Calculated properties

When the (015) surface plane of orthorhombic TiW2Re in #71 is calculated with r2SCAN, the workfunction is 4.1 eV.
When the (10-1) surface plane of triclinic Fe3Al3Ge2 in #2 is calculated with r2SCAN, the workfunction is 4.2 eV.
When the (001) surface of Hf2ReN2 in I4/mmm is calculated with r2SCAN, the workfunction is 3.2 eV.
We ran r2SCAN on the (100) surface plane of cubic Sc2N in #227 and found that its workfunction is 2.9 eV.
We ran r2SCAN on the (106) surface plane of tetragonal Ti8FeCu3 in #123 (non-spin-polarized) and found that its workfunction is 4.2 eV.
We ran r2SCAN+rVV10 on the (211) surface plane of cubic perovskite BaNbO3 in #221 and found that its workfunction is 2.6 eV.
We ran r2SCAN on the (21-32) surface of Ti3Mn2Rh in P-3m1 and found that its workfunction is 3.8 eV.
We ran r2SCAN+rVV10 on the (11-22) surface plane of hexagonal Y5Ge3 in #193 and found that its workfunction is 3.3 eV.
We ran r2SCAN on the (110) surface plane of orthorhombic CoAl4 in #65 (non-spin-polarized) and found that its workfunction is 4.3 eV.
When the (111) surface plane of orthorhombic Nd2CuGe3 in #69 is calculated with r2SCAN, the workfunction is 3.9 eV.
When the (100) surface plane of orthorhombic MgAg7Zn4 in #65 is calculated with r2SCAN, the workfunction is 4.5 eV.
We ran r2SCAN on the (130) surface plane of orthorhombic Sc4BiS2 in #63 and found that its workfunction is 3.3 eV.